We ran harmonic transition-state theory on rev-vdW-DF2 on the reaction MoO(CH3)Cl2* → MoO(CH3)Cl* + Cl* on Mo(110) (remark: this method missed its lab check on barriers) and found that its log10 kb (s⁻¹ per site, unit coverages) at 300 °C is 7.2.
When Ru–ring bond cleavage in Ru(cyclo[CCHCHCHCH])(C₂H₅)(CO)₂* on Ru(0001) to give adsorbed Ru(C₂H₅)(CO)₂ and adsorbed cyclo[CCHCHCHCH] is calculated with harmonic transition-state theory on RPBE//rev-vdW-DF2, the log10 kb (s⁻¹ per site, unit coverages) at 300 °C is 3.8.
We ran harmonic transition-state theory on RPBE//rev-vdW-DF2 on SiCl₃N(CH₃)₂(ads) → N(CH₃)₂(ads) + SiCl₃(ads) on Si-terminated t-MoSi₂(112) (remark: a lower path, on which other bonds change too, may exist; only an estimate, as no saddle converged) and found that its log10 kb (s⁻¹ per site, unit coverages) at 300 °C is -7.4 and its log10 of the reaction probability per incident gas molecule at 300 °C is -16.6.